First-principles data

Compound; Space group; System; Functional; Remark; Electron effective mass m* [m_0]
Rb2AgBr7; I4/mmm; -; MS-PBEl; -; 0.34
Ag2HgSiS2Se2; C2; -; DFT (PBEsol); doubtful: the gap is so narrow that the bands may be inverted; 0.10
BaSnHf2O6; Fm-3m; -; DFT (PBEsol); -; 0.35
BaSb3; P21/c; -; HSE06 hybrid DFT; -; 0.39
Hf2ZrTiO8; C2/m; -; TASK; doubtful; 1.23
La2YIn3S6; C2/m; biaxially strained by +2.25% in the (010) plane; mBJ; doubtful; 2.84
Sn2ZnO2Cl2; C2/m; -; rev-vdW-DF2; -; 0.44
ordered CuZn0.5Cd0.5GaS3; P1; biaxially strained by -2.4% in the (001) plane; BEEF-vdW; -; 0.15
SrGaTaO5; C2/c; ε = +1.5% along [010], all other strain components zero; r2SCAN meta-GGA; -; 0.69
ordered Hf0.5Ti0.5PtS4; P2/m; -; r2SCAN+D3(BJ); doubtful; 0.50
Cs2BaPb2Te4; C2/m; +1.2% shear strain between [001] and [010]; r2SCAN meta-GGA; -; 0.30
C6H2Br2N2O; P212121; P = 1 GPa; rVV10; -; 3.72